According to BEEF-vdW, Ti3NbNi2 in P4/mmm has a ΔHf of -0.22 eV atom⁻¹.

According to PBEsol, InO4W in Cmmm ((001) plane strained biaxially by +2%) has a calculated electronic band gap of 0.00 eV.

According to HSE06, KRbS in P63/mmc has a volume per atom of 31.7 Å3/atom.

At the PET-OMAD-S (machine-learned potential) level, half-Heusler GePdZr in F-43m shows a polycrystalline longitudinal sound velocity of 4.875 km s⁻¹, a polycrystalline transverse sound velocity of 2.378 km s⁻¹ and a Debye temperature from elastic constants of 298.9 K.